First-principles data

Q: What does DFT-r2SCAN give for Na2HgSiSSe3 (Cm, No. 8)?
A: The strong-absorption onset (α = 10 μm⁻¹) is 2.389 eV, the 589 nm reflectivity is 24.38 %, the 589 nm refractive index is 2.942, the imaginary part of the refractive index at 589 nm is 0.156, the 193 nm refractive index is 2.379 and the imaginary part of the refractive index at 193 nm is 1.235.

Q: What does PET-OMat-S (machine-learned potential) give for SnSi5 (P3m1, No. 156)?
A: The formation energy per atom is 0.12 eV atom⁻¹.

Task: estimate the MACE-MPA-0 (machine-learned potential) result for CrPt6Pb (P4/mmm) (remark: without LO-TO splitting).
Answer: top zone-centre optical mode 204 cm⁻¹

Task: estimate the AM05 result for Mo3RuIrPt (Amm2, No. 38).
Answer: average DOS within approximately ±0.4 eV of the Fermi level 0.792 states/eV per atom

Task: estimate the DFT (LDA) result for a sheet of WMoO6 (+1.6% biaxial strain in its plane).
Answer: directional harmonic mean hole mass ⟨1/m_h*⟩⁻¹ 1.228 m_0

Q: What does DFT-HSE06 give for BaNiPb3 (I4mm, No. 107)?
A: The computed band gap E_g is 0.00 eV.

Q: What does DFT (LDA) give for Li4PbP2 (R-3m, No. 166) (remark: doubtful: it includes the strain energy of another functional's geometry)?
A: The formation energy per atom is -0.40 eV atom⁻¹.

Task: estimate the M11 result for Cs2KRbMg2Cd2Sb4 (Fmm2) (-1.2% uniaxial strain along [100]).
Answer: computed band gap E_g 4.76 eV

Task: estimate the DFT-r2SCAN result for NiPt3Te4 (Fmmm, No. 69).
Answer: mean atomic volume 25.8 A^3/atom

Q: What does DFT-r2SCAN give for CeLaCd3Pb3 (P-4m2, No. 115) (-1.2% isotropic strain within the (100) plane)?
A: The unit cell dimension c is 9.455 angstrom, the density is 9.575 g cm⁻³, the average nearest-neighbor distance is 3.314 angstrom, the shortest Pb–neighbor distance in the first coordination shell is 3.296 angstrom, the longest Pb bond length in the first coordination shell is 3.429 angstrom and the lattice strain Δd/d_0 of the (100) planes is 1.217 %.

Task: estimate the DFT-r2SCAN result for V2NbB4 (Immm, No. 71) (remark: doubtful: it includes the strain energy of another functional's geometry).
Answer: formation energy per atom -0.84 eV atom⁻¹

Task: estimate the DFT-r2SCAN result for Tl4MnSnF12 (R-3m, No. 166).
Answer: conduction-band effective mass 4.60 m_0

Q: What does EAM (force field) give for Fe3Co3Ni (I4mm)?
A: The bulk modulus B_0 is 146 GPa.

Q: What does DFT-PBEsol give for Cd7S2Se2Te3 (C2/m, No. 12)?
A: The formation energy per atom is -0.37 eV atom⁻¹.

Task: estimate the MS-B86bl result for Au3AsO6 (Cmmm).
Answer: computed band gap E_g 0.00 eV

Task: estimate the DFT-PBEsol result for Cu2ZnSnS4 (CZTS) (Ama2, No. 40).
Answer: average DOS within approximately ±0.4 eV of the Fermi level 0.304 states/eV per atom and energy relative to the I-42m ordering 75.60 meV per atom